Calculated properties

Ag2ZnSiSe4 (I-4) (+2% uniaxial strain along [100], other dimensions held) was studied in PBEsol+D3(BJ), where its calculated electronic band gap equals 0.59 eV.
Within RPBE, Zr3MoN4 (P-6m2) is found to have an electronic density of states near the Fermi level (within about 0.2 eV) of 0.573 states/eV per atom.
Within DFT-PBEsol, strontium copper tellurate (I4/mmm, no. 139) (constrained to the Ba2CuTeO6 lattice) is found to have a mean nearest-neighbor separation of 2.136 Å and an average distance from the Sr site to its 12 nearest neighbors of 2.868 Å.
NbLaPb2O6 (C2/m, no. 12) was studied in DFT-PBEsol (remark: doubtful: it includes the strain energy of another functional's geometry), where its E_f equals -2.29 eV atom⁻¹.